First-principles data

[HSE06 on r2SCAN geometries] InGaZnO4 quenched into the amorphous state at 270 K ps⁻¹, O atom (bonded to 2 In and 2 Ga; 3.95 Å from the defect) at interstitial H (charge -1; as H on metal; nearest metals Ga at 1.5 Å, Zn at 2.5 Å, In at 2.6 Å, Zn at 2.9 Å and In at 3.3 Å) (remark: such values missed their lab check; a learned potential made the glass; usually not the lowest form at this charge): ¹⁷O quadrupole coupling constant (C_Q) = 4.99 MHz
[DFT-r2SCAN] a-InGaZnO (In:Ga:Zn = 1:3:2), O atom (bonded to 2 Ga and 1 Zn at 1.83 to 1.99 Å) (the lower in coupling of 2 such), melt-quench model no. 4, without defects (remark: such values missed their lab check; a learned potential made the glass): ¹⁷O quadrupole coupling constant (C_Q) = 2.96 MHz, η (EFG) = 0.85
[DFT-r2SCAN] non-crystalline In-Ga oxide of metal composition In:Ga = 3:1, O atom (bonded to 3 In and 1 Ga; 3.76 Å from the defect) at an O vacancy (charge 0; the missing O was bonded to 4 In; nearest metals In at 1.9 Å, In at 2.1 Å, In at 2.3 Å, In at 3.0 Å and Ga at 3.2 Å) (remark: such values missed their lab check; a learned potential made the glass; it may ionize in a larger cell): ¹⁷O quadrupole coupling constant (C_Q) = 2.25 MHz, η (EFG) = 0.66
[LAK on r2SCAN geometries] amorphous In-Ga-Zn oxide (In:Ga:Zn = 3:1:1), O atom (bonded to 1 In, 1 Ga and 2 Zn; 3.17 Å from the defect) at an O vacancy (charge +2; the missing O was bonded to 2 In and 2 Zn; nearest metals In at 2.0 Å, Zn at 2.3 Å, Zn at 2.3 Å, In at 3.0 Å and Zn at 3.4 Å) (remark: such values missed their lab check; a learned potential made the glass; includes a lasting rearrangement of the glass): ¹⁷O quadrupole coupling constant (C_Q) = 0.98 MHz
[LAK on r2SCAN geometries] non-crystalline In-Ga oxide of metal composition In:Ga = 1:5, O atom (bonded to 2 In and 1 Ga; 3.59 Å from the defect) at interstitial H (charge -1; as a hydroxyl; nearest metals Ga at 2.5 Å, Ga at 2.5 Å, Ga at 2.7 Å, Ga at 3.0 Å and Ga at 3.1 Å) (remark: such values missed their lab check; a learned potential made the glass; metals trap two of the electrons, and in HSE06 such forms are almost never as stable as charge +1; includes a lasting rearrangement of the glass): ¹⁷O quadrupole coupling constant (C_Q) = 4.61 MHz
[DFT-r2SCAN] amorphous In-Zn oxide (In:Zn = 1:2), O atom (bonded to 1 In and 3 Zn; 1.85 Å from the defect) at interstitial H (charge -1; as a hydroxyl; nearest metals Zn at 2.3 Å, Zn at 2.6 Å, Zn at 2.6 Å, Zn at 2.6 Å and Zn at 2.7 Å) (remark: such values missed their lab check; a learned potential made the glass; it may ionize in a larger cell; metals trap two of the electrons, and in HSE06 such forms are almost never as stable as charge +1): ¹⁷O quadrupole coupling constant (C_Q) = -1.44 MHz, η (EFG) = 0.65
[DFT-r2SCAN] a-InGaZnO (In:Ga:Zn = 4:2:3), O atom (of a hydroxyl; neighbours In at 2.24 Å (which has 5 O), In at 2.26 Å (6 O), In at 2.32 Å (6 O); H at 0.984 Å; 0.98 Å from the defect) at interstitial H (charge -1; as a hydroxyl; nearest metals In at 2.3 Å, Zn at 2.5 Å, In at 2.6 Å, Zn at 2.8 Å and In at 2.9 Å) (remark: such values missed their lab check; a learned potential made the glass; metals trap two of the electrons, and in HSE06 such forms are almost never as stable as charge +1; includes a lasting rearrangement of the glass): ¹⁷O quadrupole coupling constant (C_Q) = -5.24 MHz, η (EFG) = 0.26
[HSE06 on r2SCAN geometries] a-InGaZnO (In:Ga:Zn = 1:2:1), O atom (bonded to 2 Ga and 1 Zn at 1.80 to 1.94 Å), melt-quench model no. 2, without defects (remark: such values missed their lab check; a learned potential made the glass): ¹⁷O quadrupole coupling constant (C_Q) = 5.17 MHz
[LAK on r2SCAN geometries] non-crystalline In-Ga oxide of metal composition In:Ga = 2:1, O atom (bonded to 2 In and 1 Ga; 3.05 Å from the defect) at an O vacancy (charge 0; the missing O was bonded to 2 In and 1 Ga; nearest metals In at 1.7 Å, In at 1.7 Å, Ga at 2.6 Å, Ga at 3.1 Å and Ga at 3.3 Å) (remark: such values missed their lab check; a learned potential made the glass; it may ionize in a larger cell): ¹⁷O quadrupole coupling constant (C_Q) = 5.54 MHz
[LAK on r2SCAN geometries] a-InGaZnO (In:Ga:Zn = 1:3:6), O atom (bonded to 1 Ga and 3 Zn; 2.84 Å from the defect) at an O vacancy (charge 0; the missing O was bonded to 1 In, 2 Ga and 1 Zn; nearest metals Ga at 1.6 Å, Ga at 1.7 Å, Zn at 1.8 Å, In at 2.8 Å and Ga at 3.2 Å) (remark: such values missed their lab check; a learned potential made the glass): ¹⁷O quadrupole coupling constant (C_Q) = -2.59 MHz
[LAK on r2SCAN geometries] a-InGaZnO (In:Ga:Zn = 3:1:2), O atom (bonded to 2 In and 2 Zn at 1.93 to 2.32 Å), melt-quench model no. 5, without defects (remark: such values missed their lab check; a learned potential made the glass; the sign means little, as η is near 1): ¹⁷O quadrupole coupling constant (C_Q) = 2.57 MHz
[DFT-r2SCAN] non-crystalline In-Ga oxide of metal composition In:Ga = 1:1, O atom (bonded to 2 In and 1 Ga; 2.85 Å from the defect) at an O vacancy (charge +2; the missing O was bonded to 2 In and 1 Ga; nearest metals In at 2.2 Å, In at 2.4 Å, Ga at 2.8 Å, Ga at 3.1 Å and Ga at 3.4 Å) (remark: such values missed their lab check; a learned potential made the glass; includes a lasting rearrangement of the glass): ¹⁷O quadrupole coupling constant (C_Q) = 4.08 MHz, η (EFG) = 0.75
[DFT-r2SCAN] a-InGaZnO (In:Ga:Zn = 10:1:1), O atom (bonded to 3 In and 1 Zn; to 3 In without the defect; 2.09 Å from the defect) at an O vacancy holding two H (charge 0; as two H on metals; the missing O was bonded to 3 In and 1 Zn; nearest metals In at 2.1 Å, In at 2.2 Å, Zn at 2.3 Å, In at 3.1 Å and In at 3.2 Å) (remark: such values missed their lab check; a learned potential made the glass): ¹⁷O quadrupole coupling constant (C_Q) = 2.12 MHz, η (EFG) = 0.77
[HSE06 on r2SCAN geometries] a-InGaZnO (In:Ga:Zn = 2:1:1), O atom (bonded to 1 In and 2 Zn; to 2 In and 2 Zn without the defect; 3.18 Å from the defect) at an O vacancy (charge 0; the missing O was bonded to 2 In and 2 Zn; nearest metals In at 1.3 Å, In at 1.8 Å, Zn at 2.3 Å, Zn at 2.7 Å and Ga at 3.5 Å) (remark: such values missed their lab check; a learned potential made the glass; includes a lasting rearrangement of the glass; the sign means little, as η is near 1): ¹⁷O quadrupole coupling constant (C_Q) = 3.03 MHz
[r2SCAN with semicore states] amorphous In-Ga-Zn oxide (In:Ga:Zn = 5:1:3), O atom (bonded to 1 In and 3 Zn at 1.91 to 2.35 Å), defect-free, quenched sample 2 (remark: such values missed their lab check; a learned potential made the glass): ¹⁷O quadrupole coupling constant (C_Q) = -1.60 MHz
[HSE06 on r2SCAN geometries] amorphous Ga-Zn oxide (Ga:Zn = 1:2), O atom (bonded to 1 Ga and 3 Zn; to 1 Ga and 2 Zn without the defect; 3.17 Å from the defect) at an O vacancy holding one H (charge -1; as H on metal; the missing O was bonded to 2 Ga and 2 Zn; nearest metals Ga at 1.8 Å, Zn at 2.6 Å, Zn at 2.8 Å, Zn at 3.3 Å and Zn at 3.4 Å) (remark: such values missed their lab check; a learned potential made the glass; metals trap two of the electrons, and in HSE06 such forms are almost never as stable as charge +1; includes a lasting rearrangement of the glass): ¹⁷O quadrupole coupling constant (C_Q) = 3.16 MHz
[LAK on r2SCAN geometries] amorphous In-Ga oxide (In:Ga = 1:2), O atom (bonded to 1 In and 2 Ga at 1.83 to 2.14 Å), defect-free, quenched sample 2 (remark: such values missed their lab check; a learned potential made the glass): ¹⁷O quadrupole coupling constant (C_Q) = 4.99 MHz